- CsRbF4 (I41/amd): r²SCAN volume 19.3 Å³/atom